{"compound": "LaBaTe₂", "space_group": "#160", "system": "neutral La antisite on the Ba site (La_{Ba}), calculated in a cell of 28 atoms", "method": "r2SCAN", "DOS near EF (about ±0.4 eV) [states/eV per atom]": 0.571}
{"compound": "Ag₂Ba", "space_group": "#65", "system": "Zn substitutional on Ag (Zn_{Ag}), substitution level 1/16", "method": "HSE12", "remark": "doubtful", "DOS near EF (about ±0.4 eV) [states/eV per atom]": 0.360}
{"compound": "SnY₄PTe₂", "space_group": "#10", "system": "neutral Sn vacancy (V_{Sn}), calculated in a cell of 32 atoms", "method": "HSE06", "DOS near EF (about ±0.4 eV) [states/eV per atom]": 0.333}
{"compound": "SnLaMg", "space_group": "#69", "method": "LDA", "DOS near EF (about ±0.4 eV) [states/eV per atom]": 0.548}
{"compound": "iron distannide", "space_group": "#69", "system": "Be substitutional on Sn (Be_{Sn}) (site 1 of 2), substitution level 1/24", "method": "r2SCAN", "DOS near EF (about ±0.4 eV) [states/eV per atom]": 0.411, "spin polarization near EF [%]": -0.11, "net spin magnetization integrated over the cell [μB]": 0.279, "largest on-site spin moment [μB]": 2.533}
{"compound": "Co₂FeSi₂", "space_group": "#51", "method": "optB86b-vdW", "DOS near EF (about ±0.4 eV) [states/eV per atom]": 0.783, "spin polarization near EF [%]": -32.39, "largest on-site spin moment [μB]": 1.905}
{"compound": "Mo₈W₃", "space_group": "#12", "system": "Re substitutional on Mo (Re_{Mo}) (site 4 of 4), substitution level 1/24", "method": "r2SCAN+SOC", "DOS near EF (about ±0.4 eV) [states/eV per atom]": 0.560}
{"compound": "Zn₂CuRu", "space_group": "#12", "system": "neutral Zn antisite on the Cu site (Zn_{Cu}), calculated in a cell of 36 atoms", "method": "PBEsol", "DOS near EF (about ±0.4 eV) [states/eV per atom]": 0.545}
{"compound": "In₃MgCa₄", "space_group": "#166", "system": "Sn substitutional on Mg (Sn_{Mg}), substitution level 1/4", "method": "HSE12s", "DOS near EF (about ±0.4 eV) [states/eV per atom]": 0.412}
{"compound": "PbTa₃S₆", "space_group": "#193", "system": "neutral Ta vacancy (V_{Ta}) (site 2 of 2), calculated in a cell of 40 atoms", "method": "PBEsol", "DOS near EF (about ±0.4 eV) [states/eV per atom]": 0.340}
{"compound": "CoFe₂Si", "space_group": "#139", "method": "PBEsol", "DOS near EF (about ±0.4 eV) [states/eV per atom]": 1.175, "spin polarization near EF [%]": -42.46, "Hill-averaged shear modulus GH [GPa]": 68.55, "Young's modulus (Voigt–Reuss–Hill average) [GPa]": 188.4, "largest on-site spin moment [μB]": 1.724, "Fe₃Si–Co₃Si mixing energy (Fm3̄m endmembers as reference) [meV/atom]": 68.58}
{"compound": "Pd₁₆Ta₂Ti₉", "space_group": "#42", "system": "widely separated impurity pair", "method": "MS-B86bl", "DOS near EF (about ±0.4 eV) [states/eV per atom]": 0.763}
{"compound": "Zn₃MgCa₄", "space_group": "#139", "method": "MS-B86bl", "DOS near EF (about ±0.4 eV) [states/eV per atom]": 0.728}
{"compound": "ZrIrCo4", "space_group": "F-43m", "method": "PBEsol", "DOS near EF (about ±0.4 eV) [states/eV per atom]": 1.281, "spin polarization near EF [%]": -56.70, "largest on-site spin moment [μB]": 1.495}
{"compound": "CaSrBa₂", "space_group": "#123", "system": "La substitutional on Sr (La_{Sr}), substitution level 1/8", "method": "rMS-RPBEl", "DOS near EF (about ±0.4 eV) [states/eV per atom]": 1.541}
{"compound": "SnIrCa", "space_group": "#157", "system": "neutral Ir vacancy (V_{Ir}) (next to 6 Ca and 3 Sn), calculated in a cell of 27 atoms", "method": "PBEsol", "DOS near EF (about ±0.4 eV) [states/eV per atom]": 0.501}